compound & space group & system & theory & remark & result \\
\hline
methylated amorphous SiO2 (a model of SiOCH), with 2.8 Si-CH3 and 1.4 OH per nm² & - & reaction O-[C4H12NSi]* + RuCp2 → O-Ru(C5H5)* + [C4H12NSi]C5H5 (RuCp2 = bis(cyclopentadienyl)ruthenium) at a full inhibitor layer of bis(dimethylamino)dimethylsilane (bound by SiMe2(NMe2)2 + H* → SiC4H12N* + C2H7N; 0.7 per nm²), 1.45 nm² cell, gas at 10 Pa & transition-state theory on HSE06-D3(BJ)//r²SCAN+rVV10 & not checked against measurements; a higher saddle may lie on the way; one patch of a glass that a learned potential made; the slab may have a lower form; with estimated vibrations & log10 of the net rate per site in s⁻¹ at 150 °C, ignoring competing reactions -38.6; log10 of the net rate per site in s⁻¹ at 250 °C, ignoring competing reactions -31.3; log10 of the net rate per site in s⁻¹ at 350 °C, ignoring competing reactions -26.3 \\
gallium(III) nitride & P6$_{3}$mc & (11$\bar{2}$0) cleavage, B4 structure, cut through a 1.59 Å interplanar gap, each side ending in Ga and N atoms & r2SCAN & on a k-mesh that may miss the band edges & calculated band-gap energy at an unrelaxed cleavage opening of 0.15 Å 2.24 eV; calculated band-gap energy at an unrelaxed cleavage opening of 0.3 Å 2.16 eV; calculated band-gap energy at an unrelaxed cleavage opening of 0.45 Å 2.08 eV; calculated band-gap energy at an unrelaxed cleavage opening of 0.49 Å 2.06 eV; calculated band-gap energy at an unrelaxed cleavage opening of 0.6 Å 1.99 eV; calculated band-gap energy at an unrelaxed cleavage opening of 0.8 Å 1.86 eV \\
bare (0001) face of ruthenium & - & reaction [C5H5N]* + Ru(PhEt)(Et-chd) → [C5H5N]Ru(PhEt)* + Et-chd (Ru(PhEt)(Et-chd) = (1-ethyl-1,4-cyclohexadiene)(ethylbenzene)ruthenium) at a full inhibitor layer of pyridine (bound by pyridine → pyridine*; 2.5 per nm²), less one molecule per cell,, 1.57 nm² supercell & optB88-vdW//r²SCAN+rVV10 & not checked against measurements; from a constrained structure, not a true saddle; its electronic state is in doubt & transition-state energy relative to the separated reactants 0.44 eV; activation barrier from the adsorbed state 1.81 eV \\
surface reaction CCO_ads → CO_ads + C$_{ads}$ over Pt(111) & - & - & RPBE//rev-vdW-DF2 & not checked against measurements & reaction energy for separately adsorbed reactants and products -0.47 eV \\
Fe on Pt's site in free-standing monolayer 1T-PtSe2 & - & - & rev-vdW-DF2 & a lower bound, as the guest's own compounds aren't counted; not checked against measurements & formation energy at q = 0 under platinum-rich conditions with body-centered cubic iron as the Fe source 0.82 eV; formation energy at q = 0 under selenium-rich conditions with body-centered cubic iron as the Fe source -0.05 eV \\
gas-phase dissociative electron attachment e⁻ + GeMeBr3 → GeBr3 + CH3⁻ & - & - & PBE0-D3(BJ)//ωB97X-D3(BJ) & not checked against measurements & thermochemical onset at 0 K 3.14 eV \\
H interstitial in 3:1:1 (In:Ga:Zn) amorphous In-Ga-Zn oxide & - & independent structural model 5 with 168 atoms & r2SCAN & a learned potential made the glass; the activation energy is too high, to judge by measurements & long-range migration barrier from the lowest-energy site, charge state +1 1.31 eV \\
gas-phase reaction Ru(cyclo[CHCHCHCHN])(EtCp) + SiH(NH2)3 → RuH(cyclo[CHCHCHCHN]) + Si(NH2)3(cyclo[C(CH2CH3)CHCHCHCH]) & - & second reactant: a molecular model of a hydride on nitride; surface modeled: silicon nitride & ωB97M-V//ωB97X-D3(BJ) & another of the model's groups binds in the highest saddle, which may lie too low & Eckart tunneling correction factor for the highest transition state at 100 °C 1; Eckart tunneling correction factor for the highest transition state at 200 °C 1; Eckart tunneling correction factor for the highest transition state at 300 °C 1; Eckart tunneling correction factor for the highest transition state at 400 °C 1 \\